Calculated properties

amorphous Al2O3 film surface with an areal OH density of 7.2/nm², reaction O-H* + Mo(MeCp)(CO)2(NO) → O-Mo(CO)2(NO)* + MeCpH (Mo(MeCp)(CO)2(NO) = dicarbonyl(methylcyclopentadienyl)(nitrosyl)molybdenum) at a full inhibitor layer of bis(dimethylamino)dimethylsilane (bound by SiMe2(NMe2)2 + H* → SiC4H12N* + C2H7N; 1.8 per nm²), surface cell area 1.11 nm², p = 10 Pa / transition-state theory on r²SCAN+rVV10 (remark: not checked against measurements; an unconfirmed saddle; one patch of a glass that a learned potential made; the slab has a lower form; with estimated vibrations) / log10(ν / s⁻¹) of the reaction out of the adsorbed state at 250 °C 11.7 / decadic logarithm of the rate coefficient in s⁻¹ for reaction out of the adsorbed state at 250 °C -9.0
gas-phase dissociative electron attachment e⁻ + Ge(allyl)Me3 → Ge(allyl)Me2 + CH3⁻ / ωB97M-V//ωB97X-D3(BJ) (remark: not checked against measurements) / thermochemical threshold at 0 K 3.36 eV
a shorted capacitor of polar (Pca21) Hf0.5Zr0.5O2 (001) between Ti-ended TiN(111) electrodes, 8 cation planes thick, ordered alloy, rock-salt TiN strained to fit the film, abrupt single-domain model, polarization counted from cubic fluorite, polarized from bottom to top, with one O vacancy in the outermost layer at the top interface, one per 79 Å², neutral cell, planes counted from the interface that the polarization points away from / r²SCAN+rVV10 (remark: not checked against measurements; the film became distorted at an interface) / defect-induced band shift in cation layer 7 with respect to the Fermi level 0.00 eV / defect-induced band shift in cation layer 8 with respect to the Fermi level 0.11 eV
GaN/SiO2 heterostructure formed on the polar surfaces of GaN, N atom (bonded to 1 H at 1.02 Å and 3 Ga at 1.93 Å; 0.9 Å into the GaN from the interface at the N face (000-1) of GaN) in a stack / DFT-HSE06 (remark: one small model of the interface) / nitrogen partial atomic charge (IAO scheme, ground state) -0.83 e
O at the (11-23)[1-100] symmetric tilt grain boundary in hcp Ru, at interstitial sites, 3.63 atoms nm⁻² of solute / DFT-r2SCAN / minimum O-Ru internuclear distance 2.04 Å / Bader charge of the O solute -1.01 e / grain boundary expansion relative to the clean boundary, measured along the boundary normal 0.25 Å
bare TiSi2(001) in the C54 phase, reaction Ru(tmm)(CO)3 → Ru(tmm)(CO)2* + CO* (with further changes of bonds; Ru(tmm)(CO)3 = tricarbonyl(trimethylenemethane)ruthenium), simulation cell cross-section 1.57 nm² / optB88-vdW//r²SCAN+rVV10 (remark: not checked against measurements; other bonds change too; the slab has a lower form) / reaction energy from the separated reactants to the adsorbed products, with the surface annealed -3.56 eV
a-InGaZnO (In:Ga:Zn = 3:1:2), In atom (neighbours O at 2.12, 2.23, 2.25, 2.25 and 2.32 Å; H at 1.78 Å; nearest metal Zn at 3.06 Å; 1.78 Å from the defect) at interstitial H (charge -1; as H on metal; nearest metals In at 1.8 Å, In at 2.0 Å, In at 2.8 Å, In at 3.0 Å and In at 3.4 Å) / LAK on r²SCAN geometries (remark: such values missed their lab check, which had only other elements; a learned potential made the glass; usually not the lowest form at this charge; includes a lasting rearrangement of the glass) / C_Q(¹¹⁵In) -281 MHz / asymmetry parameter η of the electric field gradient tensor 0.42
amorphous InGaZnO4 with 6.9 OH per nm², reaction MoO2Cl2 → MoO2Cl* + Cl* at a full inhibitor layer of butanethiol (bound by BuSH + OH* → C4H9S* + H2O; 5.2 per nm²), 1.16 nm² cell / r²SCAN+rVV10 (remark: not checked against measurements; one patch of a glass that a learned potential made; the slab has a lower form) / reaction energy with the products still adsorbed, referenced to the separated reactants 0.01 eV